{"compound": "a-InGaZnO4 cooled at a rate of 3 × 10¹² K/s", "system": "O atom (bonded to 3 In and 1 Zn at 2.05 to 2.15 Å), pristine structure from quench run 8", "method": "HSE06 on r2SCAN geometries", "remark": "such values missed their lab check; a learned potential made the glass", "electric quadrupole coupling constant C_Q of the O-17 nucleus [MHz]": -2.85}